crystal & system & functional & remark & total electron-impact ionization cross section at the peak [Å²] \\
\hline
gaseous SeMe(NHMe) & name: methyl(methylamido)selenium & binary-encounter-Bethe (BEB) theory on G0W0 levels//ωB97X-D3(BJ) & this method missed its lab check & 13.5 \\
gaseous GeMe(NH2) & name: amido(methyl)germanium & binary-encounter-Bethe (BEB) theory on Hartree-Fock orbitals with an ωB97M-V threshold & this method missed its lab check & 9.34 \\
gaseous NHF2 & name: difluoroamine & binary-encounter-Bethe (BEB) theory on G0W0 levels//ωB97X-D3(BJ) & this method missed its lab check & 4.56 \\
gaseous SiMe3(CH2Ph) & name: (benzyl)trimethylsilane & binary-encounter-Bethe (BEB) theory on G0W0 levels//ωB97X-D3(BJ) & this method missed its lab check & 30.5 \\
gaseous PbF4 & name: lead tetrafluoride & binary-encounter-Bethe (BEB) theory on G0W0 levels//ωB97X-D3(BJ) & this method missed its lab check; too low, as an outer core shell is left out & 7.78 \\
gaseous CH3Br & name: bromomethane & binary-encounter-Bethe (BEB) theory on Hartree-Fock orbitals with an ωB97M-V threshold & this method missed its lab check & 7.28 \\
gaseous SnMeBr2 & name: dibromo(methyl)tin & binary-encounter-Bethe (BEB) theory on G0W0 levels//ωB97X-D3(BJ) & this method missed its lab check & 16.3 \\
gaseous SnMe3(NCO) & name: (isocyanato)trimethyltin & binary-encounter-Bethe (BEB) theory on G0W0 levels//ωB97X-D3(BJ) & this method missed its lab check & 18.0 \\